Simulation summary

r2SCAN predicts that neutral antisite nickel on the scandium sublattice (Ni_Sc) in cubic ScIrNiIn [F-43m] (cell size N_atoms = 32) has an average DOS within approximately ±0.4 eV of the Fermi level of 0.582 states/eV per atom.